Computed values

orthorhombic TiRh (space group Cmcm); r2SCAN meta-GGA; formation enthalpy: -0.81 eV atom⁻¹; vs measured: TiRh (phase not stated): formation enthalpy = -143 kJ/mol (calorimetry at 1400 K, high-temperature mixing calorimetry)
Ruddlesden-Popper Sr$_{2}$CoO$_{4}$; r2SCAN+U; magnitude of C$_{Q}$(Co): 150 MHz; highest zero-field quadrupole resonance frequency of the Co nuclei: 32.2 MHz
B2 ScAl (space group Pm-3m); r2SCAN meta-GGA; interband imaginary permittivity ε″ at 0.5 eV: 7.4; interband imaginary permittivity ε″ at 0.75 eV: 12; interband imaginary permittivity ε″ at 1 eV: 16; interband imaginary permittivity ε″ at 1.25 eV: 22; interband imaginary permittivity ε″ at 1.5 eV: 36; interband imaginary permittivity ε″ at 2 eV: 31
Rb2CuI3 (space group C2/c); r2SCAN+rVV10; mean atomic volume: 39.4 Å3/atom
tetragonal MgRuAl (space group I4mm); r2SCAN meta-GGA; magnitude of C$_{Q}$(Ru): 61.7 MHz; highest zero-field quadrupole resonance frequency of the Ru nuclei: 18.5 MHz; Al-site V$_{zz}$: 2.13 ×10²¹ V/m²; asymmetry parameter η of the Al EFG tensor: 0.00; magnitude of C$_{Q}$(Al): 7.56 MHz; highest zero-field quadrupole resonance frequency of the Al nuclei: 2.27 MHz
Sr3Te2O9 (space group P63/mmc); r2SCAN meta-GGA; pressure coefficient of the band gap dE_g/dP: 35.8 meV/GPa; calculated band gap volume deformation potential: -2.87 eV; calculated volume deformation potential of the minimum direct band gap: -2.87 eV; modulus of hydrostatic compression: 80.3 GPa
orthorhombic Sr$_{2}$Zn$_{2}$Al (space group Immm); r2SCAN meta-GGA; g(E$_{F}$): 0.59 per eV per atom
monoclinic Y$_{4}$Sb$_{2}$PSe (space group P2/m); r2SCAN+rVV10; abs. cross section per particle volume (small sphere in water, 400–700 nm): 11 μm²/μm³; abs. cross section per particle volume (small sphere in water, 700–1350 nm): 7.1 μm²/μm³